Computed values

Q: What does EAM (force field) give for FeCoNi₂ (space group F-43m, cubic) (at 6 gigapascals)?
A: The volume per atom is 10.9 Å^3/atom.

Q: What does DFT-PBE give for Cs2ZrF4Br2 (space group P4/mmm) (+1% uniaxial strain along [001]) (remark: doubtful)?
A: The electronic DOS g(E_F) is 0.428 states/eV per atom.

Task: estimate the PET-OMat-S (machine-learned potential) result for LuHf₂Zr (space group Pmm2, orthorhombic) (remark: without LO-TO splitting).
Answer: top zone-centre optical mode 153 1/cm

Q: What does DFT-r2SCAN give for Nb3WCo12 (space group P4/mmm)?
A: The calculated bandgap is 0.00 eV.

Q: What does PBE+D3(BJ) give for ordered Al₀.₇₅In₀.₂₅P (space group P-43m, cubic) (-1% uniaxial strain parallel to [001])?
A: The volume per atom is 21.7 Å^3/atom.

Task: estimate the DFT (LDA) result for InAl₂As₂Sb (space group P3m1, trigonal).
Answer: enthalpy of formation -0.26 eV/atom

Q: What does DFT-PBEsol give for ordered Sc₀.₅Al₀.₅N (space group R-3m, rhombohedral)?
A: The lowest optical phonon frequency at Γ (imaginary shown as negative) is 217.8 1/cm.

Task: estimate the PW91 result for Pb₃Se₂Te (space group P-3m1, trigonal) (under biaxial strain of +0.75% in the (0001) plane).
Answer: lowest optical phonon frequency at Γ (imaginary shown as negative) 27.81 1/cm